Simulation summary

Within r2SCAN, Co₃AgCu₄ intermetallic in Pmm2 (remark: doubtful: it includes the strain energy of another functional's geometry) is found to have a formation energy per atom of 0.21 eV atom⁻¹. Within r2SCAN, FeIr2Co in Pmmn (+1% biaxial strain in the (001) plane) is found to have a DOS within ~0.2 eV of E_F of 1.037 states/eV per atom, a spin polarization near the Fermi level of 19.77 % and a highest spin magnetic moment among all atomic sites of 2.921 μB.